First-principles data

SrHfN2 (P4/nmm) by DD-r²SCANH with spin-orbit coupling -> excess of the least direct gap over the band gap by DD-r2SCANH 0.00 eV
Nd4O4Se3 (Amm2) by DD-r²SCANH (remark: 4f levels left out) -> excess of the least direct gap over the band gap by DD-r2SCANH 0.07 eV
clinopyroxene magnesium metagermanate (C2/c) by DD-r²SCANH with spin-orbit coupling -> excess of the least direct gap over the band gap by DD-r2SCANH 0.13 eV
calcium titanium oxide (CaTi3O7) (Pnma) by DD-r²SCANH -> excess of the least direct gap over the band gap by DD-r2SCANH 0.00 eV
KAlTe2 (I4/mcm) by DD-r²SCANH with spin-orbit coupling -> excess of the least direct gap over the band gap by DD-r2SCANH 0.27 eV
magnesium indium telluride (Mg2In2Te5) (C2) by DD-r²SCANH with spin-orbit coupling -> excess of the least direct gap over the band gap by DD-r2SCANH 0.00 eV
Se3 Te1 Zn4 (P-43m) by DD-r²SCANH with spin-orbit coupling -> excess of the least direct gap over the band gap by DD-r2SCANH 0.00 eV
O13 Se4 Ta2 (Pc) by DD-r²SCANH with spin-orbit coupling -> excess of the least direct gap over the band gap by DD-r2SCANH 0.00 eV
Ag2 Mg1 S4 Si1 (Pc) by DD-r²SCANH with spin-orbit coupling -> excess of the least direct gap over the band gap by DD-r2SCANH 0.12 eV
Ga2 S2 Te1 (I4_1md) by DD-r²SCANH with spin-orbit coupling -> excess of the least direct gap over the band gap by DD-r2SCANH 0.04 eV
magnesium zinc oxide (Mg3ZnO4) (Pm-3m) by DD-r²SCANH with spin-orbit coupling -> excess of the least direct gap over the band gap by DD-r2SCANH 1.07 eV
yttrium niobium oxide (YNb3O9) (P2_1/m) by DD-r²SCANH with spin-orbit coupling -> excess of the least direct gap over the band gap by DD-r2SCANH 0.06 eV
calcium metavanadate (CaV2O6) (C2/m) by DD-r²SCANH -> excess of the least direct gap over the band gap by DD-r2SCANH 0.04 eV
Ge4 O9 Sr1 (C2) by DD-r²SCANH with spin-orbit coupling -> excess of the least direct gap over the band gap by DD-r2SCANH 0.00 eV
barium neodymium aluminum oxide (Ba2NdAlO5) (P2_1) by DD-r²SCANH (remark: 4f levels left out) -> excess of the least direct gap over the band gap by DD-r2SCANH 0.02 eV
sodium sulphate (Na2SO4) (Fd-3m) by DD-r²SCANH -> excess of the least direct gap over the band gap by DD-r2SCANH 0.00 eV